Within rev-vdW-DF2, cyclo[CCCH2CHCHCHCH2CH] adsorbed on Rh(111) is found to have a shortest bond from adsorbate C to surface Rh of 2.02 Å and a longest C-C bond length within the adsorbate of 1.54 Å.